DFT results

[HSE06] Nb2WTaSi4P4 (space group I4mm) (remark: doubtful: it includes the strain energy of another functional's geometry): E_form = -0.63 eV/atom
[MACE-MPA-0 (machine-learned potential)] Hf4AuZn3 (space group Pmm2), Ti substituting for Hf (next to 2 Au, 6 Hf and 5 Zn), 1 in 16: substitution energy = 0.17 eV
[PBEsol] SnAg4Pd(010) slab (space group C2/m), 6.4 Å film: E_surf = 1.05 J m⁻²
[HSE06] ZnSr2TeO6 (space group C2/m), Ag_Zn defect, 1 in 4: computed gap between the highest occupied and lowest unoccupied levels = 1.789 eV, total magnetization of the cell = 1 μB, max. atomic spin moment ms = 0.551 μB